1. Ta2O5 (Pmmn), Hf substituting for Ta, 25% Hf: HSEsol (remark: doubtful) cell spin magnetic moment 0.998 μ_B
2. GeSi$_2$O$_6$ (C2), neutral germanium vacancy, 36-atom supercell: SCAN cell spin magnetic moment 4 μ_B, maximum atom-resolved spin moment 0.774 μ_B
3. K$_6$Cl$_5$Br (C2/m), sulfur replacing chlorine (site 1 of 3), S doping level: 10%: PBEsol cell spin magnetic moment 1 μ_B, maximum atom-resolved spin moment 0.493 μ_B
4. ordered AlAs$_{0.5}$Sb$_{0.5}$ (P1), sulfur replacing arsenic (site 3 of 3), 1 out of 6: r2SCAN (remark: doubtful) cell spin magnetic moment 0.334 μ_B, maximum atom-resolved spin moment 0.035 μ_B
5. GeSi2N4 (Pm), neutral Ge vacancy (site 1 of 2), 28-atom cell: r2SCAN cell spin magnetic moment 4 μ_B, maximum atom-resolved spin moment 0.759 μ_B
6. ZnWO4 (P2/c), neutral W-on-Zn antisite, 24-atom cell: PBEsol (remark: doubtful: the moment doesn't fit the electron count, so bands are partly filled on this k-mesh) cell spin magnetic moment 1.624 μ_B, maximum atom-resolved spin moment 0.748 μ_B
7. ordered MoS$_{1.25}$Se$_{0.75}$ (P3m1), antimony replacing selenium (site 3 of 3), 1 out of 9: PBE+D3(BJ) (remark: doubtful: the moment doesn't fit the electron count, so bands are partly filled on this k-mesh) cell spin magnetic moment 0.518 μ_B, maximum atom-resolved spin moment 0.066 μ_B
8. Ga2AlP3 (P3m1), neutral Ga vacancy (site 3 of 4), 48-atom cell: MS2 (remark: doubtful) cell spin magnetic moment 1.082 μ_B
9. ScPdSb (scandium palladium antimonide) (Imm2), gold replacing palladium, 1 in every 8, with +0.75% equibiaxial strain parallel to (110) in the ordered crystal's frame: PBEsol (remark: doubtful) cell spin magnetic moment 0.197 μ_B, maximum atom-resolved spin moment 0.010 μ_B
10. Cs$_2$NaYF$_6$ (cesium sodium yttrium fluoride) (Fm$\bar{3}$m), sulfur replacing fluorine, S doping level: 16.7%: PBEsol cell spin magnetic moment 1 μ_B, maximum atom-resolved spin moment 0.461 μ_B
11. Mg$_2$TiGeO$_6$ (R3), neutral antisite magnesium on the titanium sublattice, 40-atom supercell: LDA cell spin magnetic moment 2 μ_B, maximum atom-resolved spin moment 0.222 μ_B
12. Zn2Sn3O8 (P63mc), neutral Zn vacancy (4-fold site), 26-atom cell: PBEsol cell spin magnetic moment 2 μ_B, maximum atom-resolved spin moment 0.361 μ_B
13. C (carbon), lithium at a substitutional site in a sheet, Li doping level: 1.39%: PBE (remark: doubtful: the moment doesn't fit the electron count, so bands are partly filled on this k-mesh) cell spin magnetic moment 2 μ_B, maximum atom-resolved spin moment 0.205 μ_B
14. KLaTi$_2$O$_6$ (potassium lanthanum titanium oxide) (P4/mmm), neutral potassium vacancy, 40-atom supercell: r2SCAN (remark: doubtful) cell spin magnetic moment 0.333 μ_B, maximum atom-resolved spin moment 0.029 μ_B
15. FeSbO$_4$ (ferric antimonate) (F222), neutral antimony vacancy, 36-atom supercell: PBE cell spin magnetic moment 1 μ_B, maximum atom-resolved spin moment 3.565 μ_B
16. ordered Hf$_{0.25}$Zr$_{0.25}$Ti$_{0.5}$O$_2$ (Cmm2), neutral hydrogen interstitial defect, 24-atom supercell: PBE (remark: doubtful) cell spin magnetic moment 1.001 μ_B, maximum atom-resolved spin moment 0.309 μ_B